Computed values

- RhSi (rhodium silicide) in Pnma, vacancy-mediated cobalt diffusion, substitutional on the Rh site, paired with a Rh vacancy, b < a < c setting, chemical potentials limited by the elemental phases or spontaneous vacancy formation, competing compounds neglected: RPBE on r2SCAN geometries (remark: the same calculation in r2SCAN missed its lab check; an upper bound; diffusion in real samples may be far faster) Rh-rich activation energy for diffusion via equilibrium vacancies 5.34 eV, Si-rich activation energy for diffusion via equilibrium vacancies 3.76 eV
- Hf in P6<sub>3</sub>/mmc, vacancy-mediated gallium diffusion, Hf-site substitutional–vacancy pair, vacancy also on the Hf site: r2SCAN meta-GGA (remark: this method missed its lab check on differences between solutes) diffusion activation energy at the equilibrium vacancy concentration 3.36 eV, diffusion activation energy at constant vacancy concentration 0.84 eV
- MoC (molybdenum carbide) in P-6m2, vacancy-mediated yttrium diffusion, Mo-substitutional, in a pair with V_Mo, rich limits at Δμ<sub>i</sub> = 0 or zero vacancy formation energy, whichever is reached first, without other compounds: r2SCAN meta-GGA (remark: this method missed its lab check; diffusion in real samples may be far faster) Mo-rich activation energy for diffusion via equilibrium vacancies 8.20 eV, C-rich activation energy for diffusion via equilibrium vacancies 7.77 eV
- TaN (tantalum nitride) in P-6m2, vacancy-mediated calcium diffusion, Ta-substitutional, in a pair with V_Ta, rich limits at Δμ<sub>i</sub> = 0 or zero vacancy formation energy, whichever is reached first, without other compounds: RPBE on r2SCAN geometries (remark: the same calculation in r2SCAN missed its lab check; a structure wasn't relaxed in its final electronic state; diffusion in real samples may be far faster) Ta-rich activation energy for diffusion via equilibrium vacancies 5.81 eV, N-rich activation energy for diffusion via equilibrium vacancies 3.92 eV
- NbSi<sub>2</sub> (niobium silicide) in P6<sub>2</sub>22, vacancy-mediated sodium diffusion, Si-substitutional, in a pair with V_Si, rich limits at Δμ<sub>i</sub> = 0 or zero vacancy formation energy, whichever is reached first, without other compounds: PBEsol on r2SCAN geometries (remark: the same calculation in r2SCAN missed its lab check; diffusion in real samples may be far faster) Nb-rich activation energy for diffusion via equilibrium vacancies 2.55 eV, Si-rich activation energy for diffusion via equilibrium vacancies 3.54 eV
- TiSi<sub>2</sub> (titanium silicide) in Cmcm, vacancy-mediated scandium diffusion, substituting for Ti, with an Ti vacancy partner, cell setting a < c < b, rich conditions bounded by the elemental phases or by spontaneous vacancy formation, other compounds neglected: r2SCAN meta-GGA (remark: this method missed its lab check; an upper bound; diffusion in real samples may be far faster) Ti-rich activation energy for diffusion via equilibrium vacancies 7.92 eV, Si-rich activation energy for diffusion via equilibrium vacancies 6.51 eV
- Nb4N3 in I4/mmm, Hf migration by the vacancy mechanism, on Nb's site, paired with a vacancy of Nb, rich limits set by the pure elements or spontaneous vacancies, ignoring other compounds: RPBE on r2SCAN geometries (remark: the same calculation in r2SCAN missed its lab check; diffusion in real samples may be far faster) Nb-rich activation energy for diffusion via equilibrium vacancies 5.05 eV, N-rich activation energy for diffusion via equilibrium vacancies 3.68 eV
- NbC (niobium carbide) in Fm-3m, vacancy-mediated tantalum diffusion, Nb-substitutional, in a pair with V_Nb, rich limits at Δμ<sub>i</sub> = 0 or zero vacancy formation energy, whichever is reached first, without other compounds: r2SCAN meta-GGA (remark: this method missed its lab check; diffusion in real samples may be far faster) Nb-rich activation energy for diffusion via equilibrium vacancies 8.22 eV, C-rich activation energy for diffusion via equilibrium vacancies 8.16 eV
- Cu-Al compound CuAl<sub>2</sub> in I4/mcm, vacancy-mediated antimony diffusion, Al-substitutional, in a pair with V_Al, rich limits at Δμ<sub>i</sub> = 0 or zero vacancy formation energy, whichever is reached first, without other compounds: RPBE on r2SCAN geometries (remark: the same calculation in r2SCAN missed its lab check; an upper bound; diffusion in real samples may be far faster) Cu-rich activation energy for diffusion via equilibrium vacancies 1.50 eV, Al-rich activation energy for diffusion via equilibrium vacancies 1.72 eV
- Ti-Al compound TiAl<sub>3</sub> in I4/mmm, vacancy-mediated molybdenum diffusion, starting pair Mo_Al–V_Al, lowest pair with Mo at Ti's site, elemental or spontaneous-vacancy rich limits, no competing compounds: optB86b-vdW on r2SCAN geometries (remark: the same calculation in r2SCAN missed its lab check; a lower, disordered structure isn't counted; an upper bound; diffusion in real samples may be far faster) Ti-rich activation energy for diffusion via equilibrium vacancies 2.72 eV, Al-rich activation energy for diffusion via equilibrium vacancies 3.26 eV
- HfN (hafnium nitride) in Fm-3m, vacancy-mediated bismuth diffusion, Hf-substitutional, in a pair with V_Hf, rich limits at Δμ<sub>i</sub> = 0 or zero vacancy formation energy, whichever is reached first, without other compounds: PBEsol on r2SCAN geometries (remark: the same calculation in r2SCAN missed its lab check; diffusion in real samples may be far faster) Hf-rich activation energy for diffusion via equilibrium vacancies 6.41 eV, N-rich activation energy for diffusion via equilibrium vacancies 4.51 eV
- AuAl2 in Fm-3m, Sc migration by the vacancy mechanism, on Al's site, paired with a vacancy of Al, rich limits set by the pure elements or spontaneous vacancies, ignoring other compounds: PBEsol on r2SCAN geometries (remark: the same calculation in r2SCAN missed its lab check; diffusion in real samples may be far faster) Au-rich activation energy for diffusion via equilibrium vacancies 2.08 eV, Al-rich activation energy for diffusion via equilibrium vacancies 2.76 eV
- NbN in P-6m2, Pt migration by the vacancy mechanism, on Nb's site, paired with a vacancy of Nb, rich limits set by the pure elements or spontaneous vacancies, ignoring other compounds: RPBE on r2SCAN geometries (remark: the same calculation in r2SCAN missed its lab check; diffusion in real samples may be far faster) Nb-rich activation energy for diffusion via equilibrium vacancies 5.11 eV, N-rich activation energy for diffusion via equilibrium vacancies 3.20 eV
- Ti<sub>2</sub>CN in I4<sub>1</sub>/amd, vacancy-mediated zinc diffusion, ordered alloy, substitutional on the Ti site, paired with a Ti vacancy: r2SCAN meta-GGA (remark: this method missed its lab check; diffusion in real samples may be far faster) activation energy for diffusion including the vacancy formation energy relative to bulk titanium 9.57 eV
- ZrSi2 in Cmcm, Pt migration by the vacancy mechanism, on Zr's site, paired with a vacancy of Zr, axes c < a < b, rich limits set by the pure elements or spontaneous vacancies, ignoring other compounds: optB86b-vdW on r2SCAN geometries (remark: the same calculation in r2SCAN missed its lab check; diffusion in real samples may be far faster) Zr-rich activation energy for diffusion via equilibrium vacancies 6.77 eV, Si-rich activation energy for diffusion via equilibrium vacancies 4.76 eV
- HfB<sub>2</sub> (hafnium boride) in P6/mmm, vacancy-mediated sodium diffusion, Hf-substitutional, in a pair with V_Hf, rich limits at Δμ<sub>i</sub> = 0 or zero vacancy formation energy, whichever is reached first, without other compounds: r2SCAN meta-GGA (remark: this method missed its lab check; may not be converged with the cell's size; diffusion in real samples may be far faster) Hf-rich activation energy for diffusion via equilibrium vacancies 10.67 eV, B-rich activation energy for diffusion via equilibrium vacancies 7.46 eV
- HfC (hafnium carbide) in Fm-3m, vacancy-mediated niobium diffusion, Hf-substitutional, in a pair with V_Hf, rich limits at Δμ<sub>i</sub> = 0 or zero vacancy formation energy, whichever is reached first, without other compounds: PBEsol on r2SCAN geometries (remark: the same calculation in r2SCAN missed its lab check; diffusion in real samples may be far faster) Hf-rich activation energy for diffusion via equilibrium vacancies 14.24 eV, C-rich activation energy for diffusion via equilibrium vacancies 13.02 eV
- Ni2Al3 in P-3m1, Au migration by the vacancy mechanism, on Al's site, paired with a vacancy of Al, rich limits set by the pure elements or spontaneous vacancies, ignoring other compounds: r2SCAN meta-GGA (remark: this method missed its lab check; diffusion in real samples may be far faster) Ni-rich activation energy for diffusion via equilibrium vacancies 2.98 eV, Al-rich activation energy for diffusion via equilibrium vacancies 4.05 eV
- TaSi<sub>2</sub> (tantalum silicide) in P6<sub>2</sub>22, vacancy-mediated cadmium diffusion, Si-substitutional, in a pair with V_Si, rich limits at Δμ<sub>i</sub> = 0 or zero vacancy formation energy, whichever is reached first, without other compounds: PBEsol on r2SCAN geometries (remark: the same calculation in r2SCAN missed its lab check; diffusion in real samples may be far faster) Ta-rich activation energy for diffusion via equilibrium vacancies 2.26 eV, Si-rich activation energy for diffusion via equilibrium vacancies 3.13 eV
- CoSi<sub>2</sub> (cobalt silicide) in Fm-3m, vacancy-mediated iridium diffusion, starting pair Ir_Si–V_Si, lowest pair with Ir at Co's site, elemental or spontaneous-vacancy rich limits, no competing compounds: RPBE on r2SCAN geometries (remark: the same calculation in r2SCAN missed its lab check; an upper bound; a lower path may be missing; diffusion in real samples may be far faster) Co-rich activation energy for diffusion via equilibrium vacancies 2.96 eV, Si-rich activation energy for diffusion via equilibrium vacancies 3.58 eV
- NiSi in Pnma, Be migration by the vacancy mechanism, on Si's site, paired with a vacancy of Si, axes b < a < c, rich limits set by the pure elements or spontaneous vacancies, ignoring other compounds: PBEsol on r2SCAN geometries (remark: the same calculation in r2SCAN missed its lab check; diffusion in real samples may be far faster) Ni-rich activation energy for diffusion via equilibrium vacancies 2.09 eV, Si-rich activation energy for diffusion via equilibrium vacancies 3.27 eV
- RuSi (ruthenium silicide) in Pm-3m, vacancy-mediated lanthanum diffusion, Si-substitutional, in a pair with V_Si, rich limits at Δμ<sub>i</sub> = 0 or zero vacancy formation energy, whichever is reached first, without other compounds: optB86b-vdW on r2SCAN geometries (remark: the same calculation in r2SCAN missed its lab check; diffusion in real samples may be far faster) Ru-rich activation energy for diffusion via equilibrium vacancies 1.29 eV, Si-rich activation energy for diffusion via equilibrium vacancies 1.89 eV
- Ru-Al compound Ru<sub>2</sub>Al<sub>3</sub> in I4/mmm, vacancy-mediated palladium diffusion, Ru-substitutional, in a pair with V_Ru, rich limits at Δμ<sub>i</sub> = 0 or zero vacancy formation energy, whichever is reached first, without other compounds: RPBE on r2SCAN geometries (remark: the same calculation in r2SCAN missed its lab check; an upper bound; diffusion in real samples may be far faster) Ru-rich activation energy for diffusion via equilibrium vacancies 5.24 eV, Al-rich activation energy for diffusion via equilibrium vacancies 3.56 eV
- Ni<sub>3</sub>Si (nickel silicide) in Pm-3m, vacancy-mediated cadmium diffusion, Ni-substitutional, in a pair with V_Ni, rich limits at Δμ<sub>i</sub> = 0 or zero vacancy formation energy, whichever is reached first, without other compounds: PBEsol on r2SCAN geometries (remark: the same calculation in r2SCAN missed its lab check; an upper bound; diffusion in real samples may be far faster) Ni-rich activation energy for diffusion via equilibrium vacancies 2.52 eV, Si-rich activation energy for diffusion via equilibrium vacancies 1.81 eV